Simulation summary

gas-phase dissociative ionization e⁻ + Al(dmae) → Al⁺ + dmae + 2 e⁻, dmae: 2-dimethylaminoethoxo by B2GP-PLYP-D3(BJ)//ωB97X-D3(BJ) (remark: not checked against measurements) → thermochemical threshold at 0 K 11.26 eV
LaF3(0001), reaction La* + 3 F* + 2 PMe3(g) → La vacancy + LaF3(PMe3)2(g) at a top La atom (originally bonded to 9 F), 1.33 nm² cell by HSE06-D3(BJ)//r2SCAN+rVV10 (remark: not checked against measurements) → overall ΔE per removed atom 4.22 eV
diamond cubic Si in Fd-3m, point defect Ru_Si, neutral charge state, defect density 1×10²⁰ cm⁻³ by PBEsol (partly with r2SCAN force constants) + T-matrix and Boltzmann transport (remark: the same calculation in r2SCAN missed its lab check; from a small supercell, whose images affect the defect strongly) → average defect scattering rate of 1 THz phonons from mass contrast alone 0.26 ns⁻¹, average defect scattering rate of 1.5 THz phonons from mass contrast alone 1.8 ns⁻¹, average defect scattering rate of 2 THz phonons from mass contrast alone 10 ns⁻¹, average defect scattering rate of 3 THz phonons from mass contrast alone 170 ns⁻¹, average defect scattering rate of 4 THz phonons from mass contrast alone 54 ns⁻¹, average defect scattering rate of 6 THz phonons from mass contrast alone 45 ns⁻¹
gas-phase EI fragmentation SeO2 + e⁻ → [SeO]⁺ + O + 2e⁻ by r2SCAN-D4//ωB97X-D3(BJ) (remark: not checked against measurements) → thermochemical threshold at 0 K 14.28 eV
methylated a-SiO2 (SiOCH model) with 2.8 Si-CH3 and 1.4 OH per nm², reaction OH* + CF3COOH → O2CCF3* + H2O, simulation cell cross-section 1.45 nm² by r2SCAN+rVV10 (remark: one patch of a glass that a learned potential made; the slab may have a lower form) → newly formed Si-O bond length in the product 1.68 Å
amorphous ternary oxide containing gallium and zinc in a mole ratio of 5 to 1, Ga atom (bonded to 4 O; 3.97 Å from the defect) at an O vacancy holding two H (charge +2; as one H on metal and a hydroxyl; the missing O was bonded to 3 Ga; nearest metals Ga at 1.8 Å, Ga at 1.9 Å, Ga at 2.2 Å, Ga at 3.4 Å and Ga at 3.7 Å) by DFT-r2SCAN (remark: such values missed their lab check; a learned potential made the glass) → ⁷¹Ga NMR quadrupolar coupling parameter C_Q -15.4 MHz, asymmetry ηQ of the quadrupole coupling tensor 0.64
gas-phase dissociative electron attachment e⁻ + TaF4(OSiMe3) → TaF4 + OSiMe3⁻ by B2GP-PLYP-D3(BJ)//ωB97X-D3(BJ) (remark: not checked against measurements) → thermochemical threshold at 0 K 2.72 eV
BF3/amorphous InGaZnO4 adsorption system with a bare substrate, adsorbed without dissociation, 0.86/nm² by r2SCAN+rVV10 (remark: one small patch, and a learned potential made the glass) → length of the shortest adsorbate-to-surface F-Zn bond 2.02 Å, length of the shortest adsorbate-to-surface B-O bond 1.49 Å, largest-magnitude change in B-F bond length on adsorption (signed) 0.225 Å